{"compound": "strontium dichromate (SrCr₂O₇)", "space_group": "P4₂/nmc", "method": "r2SCAN", "conduction-band effective mass [mₑ]": 11.00}
{"compound": "AlGaBaO₄", "space_group": "C2", "method": "r2SCAN", "conduction-band effective mass [mₑ]": 0.44}
{"compound": "Na4NpO5", "space_group": "I4/m", "method": "r2SCAN", "conduction-band effective mass [mₑ]": 6.80}
{"compound": "GeOF₂", "space_group": "P2₁", "method": "r2SCAN+rVV10", "conduction-band effective mass [mₑ]": 0.58}
{"compound": "C₂₄H₂₆N₈", "space_group": "P-1", "method": "r2SCAN+rVV10", "conduction-band effective mass [mₑ]": 4.70}
{"compound": "ErCaKCl₆", "space_group": "P-31c", "method": "r2SCAN+rVV10", "conduction-band effective mass [mₑ]": 3.00}
{"compound": "MgNb4O10", "space_group": "P1", "method": "r2SCAN", "conduction-band effective mass [mₑ]": 1.20}
{"compound": "NaIBr₃", "space_group": "P-1", "method": "r2SCAN+rVV10", "conduction-band effective mass [mₑ]": 2.10}
{"compound": "BeRbCsI₄", "space_group": "P2₁/m", "method": "r2SCAN+rVV10", "conduction-band effective mass [mₑ]": 0.38}
{"compound": "HgZn3O4", "space_group": "Pmn21", "method": "r2SCAN", "conduction-band effective mass [mₑ]": 0.07}
{"compound": "SnAg₂F₈", "space_group": "C2/m", "method": "r2SCAN", "conduction-band effective mass [mₑ]": 4.60}
{"compound": "Lu5Ru2O12", "space_group": "C2/m", "method": "r2SCAN", "conduction-band effective mass [mₑ]": 11.00}
{"compound": "CaFr₂H₄", "space_group": "I4/mmm", "method": "r2SCAN", "conduction-band effective mass [mₑ]": 0.59}
{"compound": "TaLi₆KO₆", "space_group": "R-3m", "method": "r2SCAN", "conduction-band effective mass [mₑ]": 4.40}
{"compound": "RuP3", "space_group": "P-1", "method": "r2SCAN", "conduction-band effective mass [mₑ]": 0.78}
{"compound": "Rb₂SCl₄", "space_group": "I4/mmm", "method": "r2SCAN+rVV10", "conduction-band effective mass [mₑ]": 0.94}
{"compound": "AlAc₂KO₅", "space_group": "I4/mcm", "method": "r2SCAN", "conduction-band effective mass [mₑ]": 0.49}
{"compound": "La₃Ca₂Sb₃O₁₄", "space_group": "R-3m", "method": "r2SCAN", "conduction-band effective mass [mₑ]": 0.45}
{"compound": "Rh₃SBr₇", "space_group": "P3m1", "method": "r2SCAN+rVV10", "conduction-band effective mass [mₑ]": 1.20}
{"compound": "CuSe₃Br", "space_group": "Pmna", "method": "r2SCAN", "conduction-band effective mass [mₑ]": 0.83}
{"compound": "Ba3CaPdO6", "space_group": "R-3c", "method": "r2SCAN", "conduction-band effective mass [mₑ]": 5.50}
{"compound": "C₂₂H₄₂", "space_group": "P-1", "method": "r2SCAN+rVV10", "conduction-band effective mass [mₑ]": 2.40}
{"compound": "copper(II) tantalate (CuTa₂O₆)", "space_group": "Immm", "method": "r2SCAN", "conduction-band effective mass [mₑ]": 1.60}
{"compound": "RbAs₂F₇", "space_group": "P1", "method": "r2SCAN", "conduction-band effective mass [mₑ]": 3.00}